DFT results

According to r2SCAN+rVV10 shifted to the HSE06 gap, PbGeTe2 [R-3m] has a zero-frequency electronic refractive index of 5.86, an optical permittivity ε_opt of 34.3, a n at 589 nm of 5.44, a double refraction at long wavelengths of 0.192, an optical birefringence at 589 nm of 0.007 and an optical absorption edge at 1 μm⁻¹ (direct transitions only) of 1.03 eV.

According to r2SCAN+rVV10 shifted to the HSE06 gap, C12H12N2S2 [P21] has a zero-frequency electronic refractive index of 1.88, an optical permittivity ε_opt of 3.54, a n at 589 nm of 1.96, a double refraction at long wavelengths of 0.504, an optical birefringence at 589 nm of 0.610 and an Abbe number (ν_d) of 14.

At the r2SCAN shifted to the HSE06 gap level, Ag4TeO5 [I4/m] shows a zero-frequency electronic refractive index of 2.67, an optical permittivity ε_opt of 7.12, a n at 589 nm of 2.66, a double refraction at long wavelengths of 0.009, an optical birefringence at 589 nm of 0.616 and an optical absorption edge at 1 μm⁻¹ (direct transitions only) of 1.01 eV.

According to r2SCAN shifted to the HSE06 gap, Na3Al(PO4)2 [C2/m] has a zero-frequency electronic refractive index of 1.58, an optical permittivity ε_opt of 2.49, a n at 589 nm of 1.59, a double refraction at long wavelengths of 0.007, an optical birefringence at 589 nm of 0.007 and an Abbe number (ν_d) of 86.

According to r2SCAN+rVV10 shifted to the HSE06 gap, C6H9NO7S [P-1] has a zero-frequency electronic refractive index of 1.68, an optical permittivity ε_opt of 2.83, a n at 589 nm of 1.72, a double refraction at long wavelengths of 0.297, an optical birefringence at 589 nm of 0.344 and an Abbe number (ν_d) of 22.

According to r2SCAN+rVV10 shifted to the HSE06 gap, K3Sm2AcTe6 [C2/m] has a zero-frequency electronic refractive index of 2.45, an optical permittivity ε_opt of 6.00, a n at 589 nm of 2.73, a double refraction at long wavelengths of 0.155, an optical birefringence at 589 nm of 0.268 and an optical absorption edge at 1 μm⁻¹ (direct transitions only) of 2.74 eV.

According to r2SCAN+rVV10 shifted to the HSE06 gap, C16H13Br4N [P-1] has a zero-frequency electronic refractive index of 1.89, an optical permittivity ε_opt of 3.57, a n at 589 nm of 1.97, a double refraction at long wavelengths of 0.547, an optical birefringence at 589 nm of 0.662 and an Abbe number (ν_d) of 14.

According to r2SCAN shifted to the HSE06 gap, double perovskite Ba2InTaO6 has a zero-frequency electronic refractive index of 2.02, an optical permittivity ε_opt of 4.08, a n at 589 nm of 2.06, an Abbe number (ν_d) of 40, an optical absorption edge at 1 μm⁻¹ (direct transitions only) of 5.99 eV and a computed absorption onset relative to the band gap of 0.08 eV.

At the r2SCAN+rVV10 shifted to the HSE06 gap level, CsNa2SbS4 [I-42m] shows a zero-frequency electronic refractive index of 1.98, an optical permittivity ε_opt of 3.92, a n at 589 nm of 2.06, a double refraction at long wavelengths of 0.025, an optical birefringence at 589 nm of 0.027 and an Abbe number (ν_d) of 17.

According to r2SCAN shifted to the HSE06 gap, ordered K1.5Na0.5F3 [C2/c] has a zero-frequency electronic refractive index of 1.47, an optical permittivity ε_opt of 2.15, a n at 589 nm of 1.56, a double refraction at long wavelengths of 0.282, an optical birefringence at 589 nm of 0.420 and an Abbe number (ν_d) of 3.3.

According to r2SCAN+rVV10 shifted to the HSE06 gap, CsBiZn2Cl8 [R-3] has a zero-frequency electronic refractive index of 1.88, an optical permittivity ε_opt of 3.53, a n at 589 nm of 1.93, a double refraction at long wavelengths of 0.011, an optical birefringence at 589 nm of 0.013 and an Abbe number (ν_d) of 25.

According to r2SCAN shifted to the HSE06 gap, Ba3P4O13 [P-1] has a zero-frequency electronic refractive index of 1.63, an optical permittivity ε_opt of 2.65, a n at 589 nm of 1.64, a double refraction at long wavelengths of 0.011, an optical birefringence at 589 nm of 0.012 and an Abbe number (ν_d) of 76.